Calculated properties

1. Al4NPSbAs (I-4): r²SCAN formation energy per atom -0.64 eV/atom
2. Au4CsRbP2 (I-4m2): LDA calculated bandgap 0.62 eV
3. PtHf2Se3STe2 (Cm), +3% biaxial strain in the (001) plane: SevenNet-l3i5+D3(BJ) (machine-learned potential) (remark: without LO-TO splitting) highest-frequency Γ mode without LO–TO splitting 297 cm⁻¹
4. BePbZn2S4 (I-42m): HSE06 calculated lowest direct bandgap 2.847 eV
5. ZnGe (Cm): optPBE-vdW DOS near E_F (about ±0.2 eV) 0.468 states/eV per atom
6. B2 rhodium aluminide: HSE03 volume 13.1 Å3/atom
7. LuTaSe4 (P2/c), -1% uniaxial strain along [010]: PET-OMat-S (machine-learned potential) volume 24.7 Å3/atom
8. Zr2N (P-3m1): HSE06 (remark: doubtful: it includes the strain energy of another functional's geometry) formation energy per atom -1.30 eV/atom
9. Al5Ga2N7 (R3m): PET-OMat-S+D3(BJ) (machine-learned potential) VRH shear modulus G 120.6 GPa, Hill Young's modulus E_H 299.3 GPa, single-crystal elastic constant C11 387.3 GPa, single-crystal elastic constant C12 112.1 GPa, single-crystal elastic constant C13 77.68 GPa, single-crystal elastic constant C33 422.9 GPa
10. Ga3AlPAs3 (R3m), +2.4% biaxial strain in the (11-20) plane: r2SCAN+rVV10 calculated bandgap 1.06 eV
11. MgCN2 (magnesium cyanamide) (P63/mmc), +0.75% shear strain between [1-100] and [11-20]: PET-MAD-S 1.6 (machine-learned potential) total energy per atom referenced to zero strain 0.093 meV atom⁻¹, τ_shear 0.387 GPa
12. Zn2YGe (P4/mmm), +0.8% biaxial strain in the (001) plane: r²SCAN frequency of the lowest Γ-point optical mode (negative values denote imaginary frequencies) 50.16 cm⁻¹
13. LiRbTeBr6 (P312), on the lattice of RbLiTeCl6: r²SCAN mean distance to the closest neighbouring atom 2.682 Å, avg. NN distance at the Br site (2 neighbors) 2.648 Å
14. PbFeO3 (Pm-3m): PBEsol+SOC magnetization M 0.71 μB per atom
15. BaGeO3 (barium germanate) (R-3), -0.5% biaxial strain in the (11-20) plane: r²SCAN cell length c 17.34 Å, calculated density 6.091 g/cc, mean distance to the closest neighbouring atom 2.036 Å, shortest Ba–neighbor distance in the first coordination shell 2.497 Å, distance from barium to the furthest atom in its first coordination sphere 2.500 Å, out-of-plane strain ε_⊥ for the (11-20) orientation 0.388 % [measured: unstrained BaGeO3 (hexagonal): density 4.73 g/cm³]
16. PtRh5 (P-62m): optB88-vdW (remark: doubtful: it includes the strain energy of another functional's geometry) formation energy per atom 0.05 eV/atom
17. In3BAs4 (Pmm2): HISS calculated lowest direct bandgap 0.812 eV
18. BiYNa2Te4 (P2/m), -2% biaxial strain in the (100) plane: GW (G₀W₀@r2SCAN) calculated bandgap 2.27 eV
19. zinc-blende ZnO: HSE06@PBE calculated bandgap 2.45 eV [measured: band gap 3.27 eV (zinc blende)]
20. YZr2B6 (P6/mmm): MACE-MPA-0 (machine-learned potential) volume 10.9 Å3/atom
21. Fr3LaF6 (I4/m): BEEF-vdW formation energy per atom -3.39 eV/atom
22. In2Pt2CdMg (P-4m2), +2% biaxial strain in the (001) plane: PET-OMAD-S (machine-learned potential) total energy per atom referenced to zero strain 4.855 meV atom⁻¹, direction-averaged in-plane stress σ_ip (positive for tension) 1.832 GPa
23. MgAgAs-type PtTiGe, -1% uniaxial strain along [001]: SOGGA11 frequency of the lowest Γ-point optical mode (negative values denote imaginary frequencies) 198.0 cm⁻¹
24. InZnTi4O2 (P-6m2): PBEsol (remark: without LO-TO splitting) highest-frequency Γ mode without LO–TO splitting 497 cm⁻¹